First-principles data

| Formula | Space group | Method | Remark | Result |
|---|---|---|---|---|
| La₃Pt₆CuAu₂ | #12 | PBEsol | - | mean distance from Au to its 12 nearest neighbours 2.981 Å; mean distance from Cu to its 12 nearest neighbours 2.952 Å |
| V₂Ru₂Pt₃Au | #69 | r2SCAN | doubtful | mean distance from Au to its 12 nearest neighbours 2.742 Å |
| Cu10AgAu | C2/m | r2SCAN | - | mean distance from Au to its 12 nearest neighbours 2.634 Å; mean distance from Ag to its 12 nearest neighbours 2.634 Å |